At the PET-MAD-S 1.6 (machine-learned potential) level, RhRuSrP2 (space group I-4m2, No. 119) shows a ΔHf of -1.07 eV/atom.